compound, symmetry, case, functional, remark, result
amorphous In-Ga-Zn oxide (In:Ga:Zn = 10:1:1), -, "In atom (bonded to 5 O; 3.11 Å from the defect) at an O vacancy holding two H (charge 0; as two H on metals; the missing O was bonded to 2 In, 1 Ga and 1 Zn; nearest metals Ga at 2.2 Å, Zn at 2.2 Å, In at 2.2 Å, In at 2.3 Å and In at 3.6 Å)", LAK on r2SCAN geometries, "such values missed their lab check, which had only other elements; a learned potential made the glass; the sign means little, as η is near 1", quadrupole coupling C_Q of ¹¹⁵In -168 MHz
solid-phase BBr₃, -, "molecular crystal, sp. gr. P63/m, Z(primitive) = 2", rev-vdW-DF2, -, mean B-Br bond length 1.911 Å; shortest intermolecular Br-Br contact 3.78 Å; shortest intermolecular Br-B contact 4.12 Å
gas-phase dissociative ionization e⁻ + PH2(OtBu) → PH(OtBu)⁺ + H + 2 e⁻, -, -, r2SCAN-D4//ωB97X-D3(BJ), not checked against measurements, thermochemical threshold energy at 0 K 10.58 eV
gas-phase reaction Ir(EtCp)(C2H4)2 + NH3 → Ir(NH2)(C2H4)2 + EtCpH, -, -, transition-state theory on r2SCAN-D4//PBE0-D3(BJ), not checked against measurements; the saddle lies below the separated products; the barrier from the reactants' complex may be much higher, log10 of the rate per molecule in s⁻¹ under 100 Pa of the co-reactant (200 °C) -13.6; log10 of the rate per molecule in s⁻¹ under 100 Pa of the co-reactant (300 °C) -10.9; log10 of the rate per molecule in s⁻¹ under 100 Pa of the co-reactant (400 °C) -9.1
amorphous InGaZnO4, -, "Zn atom (neighbours O at 1.93, 1.97, 2.05 and 2.11 Å; H at 1.73 Å; nearest metal In at 3.16 Å; 1.73 Å from the defect) at interstitial H (charge 0; as H on metal; nearest metals Zn at 1.7 Å, Zn at 2.7 Å, Zn at 2.8 Å, Ga at 2.9 Å and Zn at 3.0 Å)", HSE06 on r2SCAN geometries, a learned potential made the glass; this form is never the stable one in HSE06, net s spin on the atom (in its PAW sphere) 0.003 electrons; net p spin on the atom (in its PAW sphere) 0.013 electrons; net d spin on the atom (in its PAW sphere) 0.071 electrons
*SiCl₂F → *SiCl₂ + *F on CoSi₂(111) (Si-terminated), -, -, r2SCAN+rVV10//rev-vdW-DF2, the same calculation in rev-vdW-DF2 missed its lab check, activation barrier from the adsorbed reactant 0.59 eV
gas-phase dissociation SiCpCl3 → SiCl3 + Cp, -, -, r2SCAN-D4//ωB97X-D3(BJ), not checked against measurements, bond dissociation energy at 0 K 2.89 eV
the reaction Al(Me-amd)(CH3)* → Al(Me-amd)* + CH3* on Al/Sc-terminated Al3Sc(111), -, "Me-amd: N,N'-dimethylacetamidinate", RPBE//rev-vdW-DF2, this method puts whole depositions too far uphill, reaction energy (each species adsorbed separately) 0.34 eV
"amorphous mixed oxide of indium, gallium and zinc in the atomic proportions 2:1:3", -, "Zn atom (neighbours O at 2.00, 2.01 and 2.08 Å; H at 1.58 Å; nearest metal Zn at 3.08 Å; 1.58 Å from the defect) at interstitial H (charge -1; as H on metal; nearest metals Zn at 1.6 Å, Zn at 1.9 Å, Zn at 2.8 Å, Zn at 3.0 Å and In at 3.1 Å)", LAK ΔSCF on r2SCAN geometries, "not checked against measurements; a learned potential made the glass; the structure isn't a minimum in HSE06; usually not the lowest form at this charge; without the cell's charged background, about 0.2 eV higher per unit of positive charge", core-level Zn 2p binding-energy shift (relative to its element's mean in the defect-free film) 0.66 eV
aqueous reaction H3PO4 + Si(OH)2(NHSiH3)(OP(O)(OH)2) → SiH3(NH2) + Si(OH)2(OP(O)(OH)2)2, -, "1 M in pure H2O, no dissociation, no explicit solvent waters", PBE0-D3(BJ)/SMD//B3LYP-D4, checked against only a few measurements, Gibbs energy of reaction at 25 °C -44.7 kJ/mol
cubic yttria, -, "Fᵢ migration, path: the lowest for long-range travel, charge -1", HSE06, a rival form or path lies close; not checked against measurements, migration volume (positive if pressure raises the barrier) 2.7 Å³; slope of the migration barrier with tensile biaxial strain in the (001) plane (minimum over orientations) -66 meV/%; slope of the migration barrier with tensile biaxial strain in the (001) plane (maximum over orientations) 28 meV/%; slope of the migration barrier with tensile strain under uniaxial stress along [110] (minimum over orientations) -66 meV/%; slope of the migration barrier with tensile strain under uniaxial stress along [110] (maximum over orientations) 27 meV/%
Mo(CO)₂* on the Si-terminated hexagonal MoSi₂(101̄1) surface, -, -, r2SCAN+rVV10//rev-vdW-DF2, the same calculation in rev-vdW-DF2 missed its lab check; the surface itself rearranges, "formation energy (against Mo(s), CH4(g), H2O(g) and H2(g)) 3.41 eV"
"amorphous mixed oxide of indium, gallium and zinc in the atomic proportions 4:2:3", -, O atom (of those within 4 Å) whose 1s level changes most at an O vacancy (charge 0), HSE06 ΔSCF on r2SCAN geometries, not checked against measurements; a learned potential made the glass; some sites may ionize in a larger cell; some sites include a lasting rearrangement of the glass, "core-level O 1s binding-energy shift (relative to its element's mean in the defect-free film, mean over 19 sites) -0.26 eV; core-level O 1s binding-energy shift (relative to its element's mean in the defect-free film, lowest of 19 sites) -0.98 eV; core-level O 1s binding-energy shift (relative to its element's mean in the defect-free film, highest of 19 sites) 0.36 eV; scatter (1σ) of the core-level O 1s binding-energy shift (over 19 sites) 0.36 eV; core-level O 1s binding-energy shift (relative to its element's mean in the defect-free film, mean over the 3 sites where it's bonded to 3 In and 1 Zn) -0.20 eV; core-level O 1s binding-energy shift (relative to its element's mean in the defect-free film, mean over the 3 sites where it's bonded to 1 In, 1 Ga and 1 Zn) -0.51 eV"
Ga₂O₃ in the amorphous phase, -, "O atom (of a hydroxyl; neighbours Ga at 1.86 Å (which has 4 O), Ga at 1.96 Å (5 O); H at 0.994 Å; 0.99 Å from the defect) at interstitial H (charge +1; as a hydroxyl; nearest metals Ga at 2.4 Å, Ga at 2.5 Å, Ga at 2.6 Å, Ga at 2.7 Å and Ga at 3.2 Å)", LAK with a full core hole on r2SCAN geometries, such values missed their lab check; a learned potential made the glass, shift of the onset of the O K-edge absorption (relative to the same atom without the defect) 1.51 eV; shift of the centroid of the O K-edge absorption (relative to the same atom without the defect) 0.98 eV
hydroxylated (0001) surface of α-Al₂O₃ with a bridging OH density of 15.3 nm⁻², -, "reaction O-H* + MoCl5 → O-MoCl4* + HCl (first ligand exchange), A = 1.37 nm² per surface cell", RPBE//r2SCAN+rVV10, r2SCAN+rVV10 missed its lab check on barriers, "activation barrier (from an intermediate) 0.17 eV; transition-state energy (relative to the separated reactants) 0.13 eV; reverse barrier (from an intermediate) 0.58 eV; overall barrier (largest rise from any state to a later one, desorption included) 0.17 eV"
"wurtzite Al₀.₇₅Sc₀.₂₅N doped with Hf (6.25% of cation sites), charge-compensated by cation vacancies (2.08% of cation sites)", -, "(0001) film, +1% biaxial strain, one Al₃₂Sc₁₂Hf₃N₄₈ SQS", r2SCAN+rVV10, -, mean Born effective charge of Al (perpendicular to c) 2.65 e; mean Born effective charge of Al (along c) 2.79 e; mean Born effective charge of Sc (perpendicular to c) 2.99 e; mean Born effective charge of Sc (along c) 3.41 e; mean Born effective charge of Hf (perpendicular to c) 3.63 e; mean Born effective charge of Hf (along c) 4.58 e
regular O atom near the a-Al₂O₃/a-InGaZnO₄ interface, -, "2.0 Å into the amorphous Al2O3 from interface 1, total charge +1, reaction: O-H → H on another O, sought towards the channel's middle", HISS, one path at one site in one model; not checked against measurements, forward barrier 0.15 eV; reverse barrier 0.48 eV; reaction energy (final less initial state) -0.32 eV
interstitially incorporated Cu in amorphous Y₂O₃, -, "charge state +2, EF at midgap, averaged over the lowest-energy site of each cell", r2SCAN+rVV10 on r2SCAN geometries, not checked against measurements; a learned potential made the glass; the glass settled further in some cells, solution energy (against bulk Cu) 1.00 eV; solution energy (against a free Cu atom) -3.14 eV
Ta2Si, I4/mcm, -, r2SCAN + Boltzmann transport, this method missed its lab check, phonon-limited resistivity at 373 K (along a) 55.4 μΩ cm; phonon-limited resistivity at 373 K (along c) 35.9 μΩ cm; phonon-limited resistivity at 373 K (averaged over directions) 46.9 μΩ cm
Zr_Ga substitutional defect at the 180° DW on (101̄0) in wz-GaN, -, "IDB* zigzag wall, q = +1, 99 Å² of wall per defect, wall kept planar as it moves", HSE06 on r2SCAN+rVV10 geometries, "not checked against measurements; uncorrected for its images' field, which can attract the wall", barrier for the wall to step through the defect (easier direction) 2.973 eV; barrier for the wall to step through the defect (harder direction) 2.977 eV; highest overall climb for the wall to pass the defect (easier direction) 3.500 eV; highest overall climb for the wall to pass the defect (harder direction) 3.543 eV
monolayer of In₂Se₃ based on the α-In₂Se₃ structure, -, "under -1% biaxial strain, homogeneous polarization switching with fixed lattice constants", PBEsol, not checked against measurements; rough, barrier out of a deeper well on the path 57 meV per 5-atom cell
Pt(111) with adsorbed CH₂OH, -, -, rev-vdW-DF2, this method missed its lab check, "formation energy (against CH4(g), H2O(g) and H2(g)) 0.80 eV"
amorphous La2Si2O7, -, "reaction Si-O + H2O → Si-OH + H-O of one molecule with one Si-O bond, at one 1.62 Å bond picked for a low product, with the attacked Si bonded to 4 O, and the leaving O to 1 Si and 2 La at angles of 100° and 145° to the bond", r2SCAN on r2SCAN+rVV10 geometries, "barely checked against measurements; a learned potential made the glass; other bonds change too; probably about 0.2 eV too low, to judge by coupled cluster on molecules; the search is unsure in glasses with a metal; a higher saddle may lie on the way", transition-state energy (relative to the free gas and the empty glass) 0.83 eV
gaseous Nb(SH)4, -, name: tetrakis(sulfanyl)niobium, ωB97M-V without VV10//ωB97X-D3(BJ), -, dipole moment 1.23 D